{"compound": "Bi4GeTe7", "space_group": "P-3m1", "system": "neutral germanium vacancy (V(Ge)), at the Ge-rich extreme", "method": "r2SCAN+rVV10", "defect formation energy [eV]": 0.54}
{"compound": "GdTaO4", "space_group": "P2/c", "system": "neutral O vacancy, site 4g at 0.27 0.44 0.99, O-rich", "method": "r²SCAN", "defect formation energy [eV]": 6.32}
{"compound": "Ba4Ag4Si2Te9", "space_group": "Pbam", "system": "neutral tellurium vacancy (V(Te)), 8i site at (0.24, 0.06, 0.3), Te-rich conditions", "method": "r2SCAN+rVV10", "defect formation energy [eV]": 2.07}
{"compound": "NaSbF4", "space_group": "P21/c", "system": "neutral F vacancy, site 4e at 0.26 0.6 0.16, F-rich", "method": "r2SCAN+rVV10", "defect formation energy [eV]": 4.98}
{"compound": "Co2NiIrAl4", "space_group": "R-3m", "system": "neutral aluminum vacancy (V(Al)), 6c site (0, 0, 0.37), under Al-rich conditions", "method": "r²SCAN", "remark": "ends as Co on Al's site beside a vacancy of Co", "defect formation energy [eV]": 2.72}
{"compound": "delafossite AgInO2", "space_group": "R-3m", "system": "neutral Ag vacancy, Ag-rich", "method": "r²SCAN", "defect formation energy [eV]": 1.71}
{"compound": "La4PdO7", "space_group": "C2/m", "system": "neutral palladium vacancy (V(Pd)), at the Pd-rich extreme", "method": "r²SCAN", "remark": "Another defect let the crystal relax to a form that is 3 meV per atom lower, so the crystal is unstable at 0 K", "defect formation energy [eV]": 1.87}
{"compound": "MnCl2·H2O", "space_group": "Pnma", "system": "neutral oxygen vacancy (V(O)), at the O-rich extreme", "method": "r2SCAN+U+rVV10", "defect formation energy [eV]": 3.67}
{"compound": "strontium pyrotantalate (Sr2Ta2O7)", "space_group": "Cmcm", "system": "neutral oxygen vacancy (V(O)), 4c site (0, 0.65, 0.25), under O-rich conditions", "method": "r²SCAN", "defect formation energy [eV]": 6.51}
{"compound": "Ba2YAg5S6", "space_group": "C2/m", "system": "neutral barium vacancy (V(Ba)), at the Ba-rich extreme", "method": "r²SCAN", "defect formation energy [eV]": 6.38}
{"compound": "TiPdGe", "space_group": "P-62m", "system": "neutral germanium vacancy (V(Ge)), 1a site (0, 0, 0), Ge-rich conditions", "method": "r²SCAN", "defect formation energy [eV]": 1.28}
{"compound": "Sr2PdO3", "space_group": "Immm", "system": "neutral strontium vacancy (V(Sr)), at the Sr-rich extreme", "method": "r²SCAN", "defect formation energy [eV]": 6.87}